| Crystal | System | Theory | Remark | Result |
|---|---|---|---|---|
| amorphous mixed oxide of indium, gallium and zinc in the atomic proportions 1:1:2 | O atom (bonded to 1 In, 1 Ga and 2 Zn; to 1 In, 1 Ga and 1 Zn without the defect; 3.55 Å from the defect) at interstitial H (charge -1; as H on metal; nearest metals Zn at 1.7 Å, Ga at 1.7 Å, Zn at 2.9 Å, Zn at 3.0 Å and In at 3.3 Å) | HSE06 on r2SCAN geometries | such values missed their lab check; a learned potential made the glass; usually not the lowest form at this charge; includes a lasting rearrangement of the glass | C_Q(¹⁷O) 2.67 MHz |
| amorphous In-Ga-O with In:Ga = 1:1 | O atom (bonded to 2 In and 2 Ga; 3.60 Å from the defect) at an O vacancy (charge +2; the missing O was bonded to 1 In and 2 Ga; nearest metals Ga at 1.8 Å, In at 2.3 Å, Ga at 2.7 Å, Ga at 2.8 Å and In at 3.2 Å) | LAK on r2SCAN geometries | such values missed their lab check; a learned potential made the glass; includes a lasting rearrangement of the glass | C_Q(¹⁷O) 2.36 MHz |
| amorphous mixed oxide of indium, gallium and zinc in the atomic proportions 3:1:1 | O atom (bonded to 3 In; to 4 In without the defect; 2.57 Å from the defect) at an O vacancy holding two H (charge +2; as one H on metal and a hydroxyl; the missing O was bonded to 3 In; nearest metals In at 1.8 Å, In at 2.5 Å, In at 2.7 Å, Zn at 3.3 Å and In at 3.5 Å) | LAK on r2SCAN geometries | such values missed their lab check; a learned potential made the glass | C_Q(¹⁷O) 2.76 MHz |
| amorphous mixed oxide of indium, gallium and zinc in the atomic proportions 3:1:2 | O atom (bonded to 2 In, 1 Ga and 1 Zn; 3.37 Å from the defect) at an O vacancy holding one H (charge +1; as H on metal; the missing O was bonded to 4 In; nearest metals In at 2.1 Å, In at 2.3 Å, In at 2.3 Å, In at 2.5 Å and Ga at 3.5 Å) | HSE06 on r2SCAN geometries | such values missed their lab check; a learned potential made the glass | C_Q(¹⁷O) 2.56 MHz |
| low-density amorphous structure of InGaZnO4 at 5.24 grams per cubic centimetre | O atom (bonded to 3 In and 1 Ga at 1.84 to 2.54 Å), defect-free quenched configuration #8 | r2SCAN with semicore states | such values missed their lab check; a learned potential made the glass | C_Q(¹⁷O) -2.61 MHz |
| amorphous Ga-Zn-O with Ga:Zn = 1:1 | O atom (bonded to 2 Ga and 2 Zn; 3.32 Å from the defect) at interstitial H (charge +1; as a hydroxyl; nearest metals Ga at 2.2 Å, Zn at 2.4 Å, Zn at 2.5 Å, Zn at 2.6 Å and Ga at 2.7 Å) | HSE06 on r2SCAN geometries | such values missed their lab check; a learned potential made the glass | C_Q(¹⁷O) 2.38 MHz |
| amorphous In-Zn-O with In:Zn = 2:1 | O atom (bonded to 3 In and 1 Zn; 3.36 Å from the defect) at an O vacancy holding one H (charge -1; as H on metal; the missing O was bonded to 3 In and 1 Zn; nearest metals Zn at 1.8 Å, In at 1.8 Å, In at 2.2 Å, Zn at 2.9 Å and In at 3.2 Å) | r2SCAN | such values missed their lab check; a learned potential made the glass; it may ionize in a larger cell; metals trap two of the electrons, and in HSE06 such forms are almost never as stable as charge +1 | C_Q(¹⁷O) 3.73 MHz; asymmetry η_Q of the quadrupole coupling tensor 0.35 |
| amorphous mixed oxide of indium, gallium and zinc in the atomic proportions 10:1:1 | O atom (bonded to 2 In and 1 Ga at 1.87 to 2.31 Å), defect-free quenched configuration #4 | LAK on r2SCAN geometries | such values missed their lab check; a learned potential made the glass | C_Q(¹⁷O) 4.64 MHz |